First-principles data

Calculations on NbOsSb (No. 216) with DFT-r2SCAN yield a density of 11.28 g/cm³, an energy above competing phases of -149 meV/atom and a cohesive energy of 6.09 eV/atom.
With DFT-PBEsol, we obtain for ThRu2P2 (No. 139) a density of 10.31 g/cm³ and a states at Fermi level of 0.42 per eV per atom.
With DFT-r2SCAN, we obtain for LuRu3B2 (No. 191) a density of 10.77 g/cm³, an energy above competing phases of 35 meV/atom, a cohesive energy of 6.44 eV/atom and a states at Fermi level of 0.59 per eV per atom.
With r²SCAN+rVV10, we obtain for BaSnS2 (No. 14) a hole mass in the heaviest direction of 3.37 mₑ, a holes' distance to the next band at their edge of 0.17 eV, an electrons' least distance to the next band, among the states near their edge of 0.00 eV and a holes' least distance to the next band, among the states near their edge of 0.00 eV.